Simulation summary

1. Al<sub>3</sub>Ru<sub>2</sub> [I4/mmm, #139], B at a vacancy trap on the Al sublattice, symmetry-distinct Al site of lowest energy, 4 B–Ru and 1 B–Al contacts: r²SCAN+rVV10 on rescaled r²SCAN geometries (remark: not checked against measurements) binding energy of interstitial B to the vacancy (positive if they attract, without zero-point energy) 3.00 eV, binding energy of interstitial B to the vacancy (positive if they attract, with zero-point energy from r2SCAN) 3.03 eV
2. vanadium disilicide [P6<sub>2</sub>22, #180], B at a vacancy trap on the Si sublattice, B coordinated by 5 Si and 5 V: RPBE on rescaled r²SCAN geometries (remark: not checked against measurements) binding energy of interstitial B to the vacancy (positive if they attract, without zero-point energy) 2.11 eV, binding energy of interstitial B to the vacancy (positive if they attract, with zero-point energy from r2SCAN) 2.18 eV
3. V [Im-3m], B trapped at a vacancy, B next to 14 V: RPBE on rescaled r²SCAN geometries (remark: not checked against measurements; run without spin, though r2SCAN would give the crystal moments) binding energy of interstitial B to the vacancy (positive if they attract, without zero-point energy) 2.07 eV, binding energy of interstitial B to the vacancy (positive if they attract, with zero-point energy from r2SCAN) 2.13 eV
4. NbAl3 [I4/mmm], B trapped at a vacancy of Al, the lowest of the inequivalent Al sites, B next to 4 Nb and 8 Al: r²SCAN (remark: not checked against measurements) binding energy of interstitial B to the vacancy (positive if they attract, without zero-point energy) 2.16 eV, binding energy of interstitial B to the vacancy (positive if they attract, with zero-point energy) 2.24 eV